Calculated properties

We ran r2SCAN+D3(BJ) on the neutral point defect Mg_Ag in BaMg2Ag4 (I4/mmm, no. 139) (calculated in a cell of 28 atoms) and found that its mean density of states in a window of roughly ±0.4 eV centred on EF is 0.377 states/eV per atom. We ran MS1 on the neutral point defect V_Ga in SrGa2B2O7 (Cmcm, no. 63) (calculated in a cell of 48 atoms) and found that its net magnetic moment of the simulation cell (spin only) is 3 μ_B and its maximum site-projected spin moment is 0.713 μ_B. When Pd substituting for Ag in Sc5Co2Ag (Fmmm) (1 in 4) is calculated with r2SCAN+SOC, the mean density of states in a window of roughly ±0.4 eV centred on EF is 0.936 states/eV per atom. We ran r²SCAN on TiO2(001) (Pnma, no. 62) (thickness t = 4.5 Å) and found that its average distance from each atom to its closest neighbor is 1.855 Å, its film thickness measured between the outermost atomic centers is 3.242 Å and its minimum nearest-neighbour distance is 1.804 Å.